DFT results

am-Al2O3 with a surface OH concentration of 7.2 per nm², intact adsorbed SiMe3Cl, coverage 0.90 per nm²
functional: r²SCAN on r²SCAN+rVV10 geometries
remark: one small patch, and a learned potential made the glass; the surface is metastable, as it has a lower form; at best metastable, as a reacted form is lower
change in vacuum level on adsorption (after minus before): -0.10 eV

α-cristobalite SiO2(101) slab with single (Q3) silanols at a coverage of 4.9 nm⁻², adsorbed product of the step O-H* + HfCp2Me2 → O-Hf(C5H5)2Me* + CH4, coverage 0.61 per nm²
functional: r²SCAN on r²SCAN+rVV10 geometries
remark: the product may have lower forms
change in vacuum level on adsorption (after minus before): -0.65 eV